Calculated properties

r²SCAN ΔSCF on r²SCAN+rVV10 geometries predicts that a surface In atom (bonded to 5 O, and to F of the adsorbate; 1.4 Å below the adsorbate-free surface's top heavy atom; one of 2 alike) beside the adsorbed product of the step O-H* + WF6 → O-WF5* + HF on bixbyite (Ia-3) In2O3 with a hydroxylated (111) face carrying bridging OH at an areal density of 3.4 nm⁻² (adsorbate coverage of 0.56 per nm²) (remark: its lab check passed, but had no case like this; its calibration, in a metal, may not carry over; the product may have lower forms) has a BE(In 3d5/2) relative to E_vac of the surface prior to adsorption (single-line experimental calibration) of 448.59 eV.